At the PET-OMat-S (machine-learned potential) level, AlGaNbTi [Pmmm] shows a lowest zone-centre optic mode frequency (negative when imaginary) of 158.8 1/cm.